First-principles data

According to r2SCAN, Ti₄MoCo₅ in P4/mmm, No. 123 has a real permittivity ε′ at 633 nm of 12 and an imaginary part of the dielectric constant at a wavelength of 633 nm of 23.